| Compound | Case | Theory | Remark | Result |
|---|---|---|---|---|
| pristine Si-N bond near the interface of nitrided SiO2 on the Si(001) substrate | 0.0 Å into the amorphous SiO2 from interface 2, total charge 0, reaction: Si-N + H2 → Si-H + H-N | RPBE | one path at one site in one model; not checked against measurements | forward energy barrier 1.53 eV; barrier height for the reverse reaction 1.01 eV; energy change of the reaction (products minus reactants) 0.53 eV |
| regular Si-Si bond site in the near-interface region of SiO2 on (001)-oriented Si0.5Ge0.5 pseudomorphically strained to Si | 1.6 Å into the Si0.5Ge0.5 from interface 1, total charge 0, reaction: Si-Si + HCl → Si-Cl + H-Si | RPBE | one path at one site in one model; more than one step, with one saddle converged; not checked against measurements | forward energy barrier 1.32 eV; barrier height for the reverse reaction 0.66 eV |